Computed values

r²SCAN gives C3 Nb2 Sn3 Y4 (space group C2/c) a principal component of the electric field gradient at the niobium site of 7.14 ×10²¹ V/m², an asymmetry parameter of the electric field gradient at Nb of 0.46, a modulus of the niobium nuclear quadrupole coupling e²Qq/h of 55.3 MHz and a highest NQR transition frequency for Nb of 9.05 MHz.
r²SCAN + SOC predicts that F1 La1 S1 (space group P4/nmm) has a valence-band spin-orbit splitting ΔSO of 0.16 eV, a hole-band spin splitting of 0.00 meV, a k-linear spin-splitting coefficient of the valence band of 0.00 eV Å, a conduction band spin-splitting energy of 0.00 meV and a conduction-band spin-splitting coefficient α of 0.00 eV Å.